DFT-r2SCAN predicts that tetragonal ordered InP0.6As0.4 (I-4m2, tetragonal) has a hole effective mass m_h* harmonically averaged over directions of 0.118 mₑ.
DFT-PBEsol gives trigonal Ba1 O6 Ta2 (P-31m, trigonal) a hole effective mass m_h* harmonically averaged over directions of 1.057 mₑ, a Voigt–Reuss–Hill shear modulus of 38.17 GPa, a VRH-averaged elastic modulus E of 101.1 GPa, a C11 of 220.3 GPa and a C12 of 118.7 GPa.
DFT-PBEsol gives Rb2BiSbO4 (C2) a hole effective mass m_h* harmonically averaged over directions of 2.077 mₑ, a Voigt–Reuss–Hill shear modulus of 13.69 GPa, a VRH-averaged elastic modulus E of 34.86 GPa, an ω_max(Γ) of the simulation cell of 585.0 cm-1, a mixing energy relative to RbSbO2 and RbBiO2 in the C2/c structure of 0.202 meV atom⁻¹ and a Hill-averaged Poisson ratio of 0.274.
WC predicts that cubic ordered Na0.75Li0.25H (Pm-3m, cubic) has a hole effective mass m_h* harmonically averaged over directions of 0.978 mₑ.
TASK gives trigonal Hg1 Pb5 Se3 Te3 (P3m1, trigonal) a hole effective mass m_h* harmonically averaged over directions of 0.287 mₑ.
EV93 predicts that Zn6S2Te3Se (P1) has a hole effective mass m_h* harmonically averaged over directions of 0.354 mₑ.
DFT-r2SCAN predicts that hexagonal As1 Ba1 (P-6m2, hexagonal) (remark: doubtful) has a hole effective mass m_h* harmonically averaged over directions of 0.970 mₑ.
DFT-HSE06 predicts that Cu2HgIn2Se4S (Cm) has a hole effective mass m_h* harmonically averaged over directions of 0.234 mₑ and a mixing energy relative to Cu2HgIn2S5 and Cu2HgIn2Se5 in the Cm structure of 1.437 meV atom⁻¹.
v2-sregTM predicts that Ba2SrS3 (Immm) has a hole effective mass m_h* harmonically averaged over directions of 0.616 mₑ.
DFT (LDA) predicts that CsNaMg2P2 (P4mm) has a hole effective mass m_h* harmonically averaged over directions of 0.651 mₑ.
DFT-r2SCAN predicts that monoclinic Cs1 H6 K2 N3 (Cm, monoclinic) (remark: doubtful) has a hole effective mass m_h* harmonically averaged over directions of 1.687 mₑ.
optB86b-vdW predicts that AgPbCl3 (Pm) has a hole effective mass m_h* harmonically averaged over directions of 1.148 mₑ.
MS0 predicts that GaB4P4Sb (I-4) has a hole effective mass m_h* harmonically averaged over directions of 0.410 mₑ.
DFT-r2SCAN predicts that monoclinic ordered Cs0.5Na0.5LiSnS2 (Cm, monoclinic) has a hole effective mass m_h* harmonically averaged over directions of 1.382 mₑ.
DFT (LDA) gives tetragonal Ca1 Sc2 Se4 (I422, tetragonal) a hole effective mass m_h* harmonically averaged over directions of 0.884 mₑ.
DFT-r2SCAN predicts that tetragonal ordered Cd0.5Zn0.5SiSb2 (I-4, tetragonal) has a hole effective mass m_h* harmonically averaged over directions of 0.111 mₑ.
TASK gives orthorhombic Al1 In1 O4 Zn1 (Imma, orthorhombic) a hole effective mass m_h* harmonically averaged over directions of 1.479 mₑ.
DFT-r2SCAN gives InAl4As3Sb2 (Imm2) a hole effective mass m_h* harmonically averaged over directions of 0.217 mₑ, a Voigt–Reuss–Hill shear modulus of 35.71 GPa, a VRH-averaged elastic modulus E of 90.19 GPa, a Hill-averaged Poisson ratio of 0.263 and an estimated Vickers hardness (empirical correlation) of 5.392 GPa.
DFT-r2SCAN gives monoclinic Br1 Cs5 F4 (C2/m, monoclinic) (remark: doubtful) a hole effective mass m_h* harmonically averaged over directions of 2.840 mₑ.
DFT-PBEsol gives orthorhombic ordered ZnS0.4Te0.6 (Imm2, orthorhombic) a hole effective mass m_h* harmonically averaged over directions of 0.351 mₑ, a Voigt–Reuss–Hill shear modulus of 27.40 GPa, a VRH-averaged elastic modulus E of 71.02 GPa, a Hill-averaged Poisson ratio of 0.296 and a polycrystalline longitudinal elastic wave velocity v_l of 4.214 km s⁻¹.
DFT (LDA) predicts that Mg4ZnS5 (R3m) has a hole effective mass m_h* harmonically averaged over directions of 0.585 mₑ.
DFT-PBEsol predicts that Mg2InNbO6 (R3) has a hole effective mass m_h* harmonically averaged over directions of 1.827 mₑ.
DFT-PBEsol predicts that orthorhombic ordered Ga0.2Al0.8P0.2As0.8 (Imm2, orthorhombic) has a hole effective mass m_h* harmonically averaged over directions of 0.229 mₑ, a Voigt–Reuss–Hill shear modulus of 41.54 GPa, a VRH-averaged elastic modulus E of 105.0 GPa, a Hill-averaged Poisson ratio of 0.264 and an estimated Vickers hardness (empirical correlation) of 6.273 GPa.
AM05 predicts that rhombohedral Pb4 Se2 Sn1 Te3 (R3m, rhombohedral) has a hole effective mass m_h* harmonically averaged over directions of 0.111 mₑ.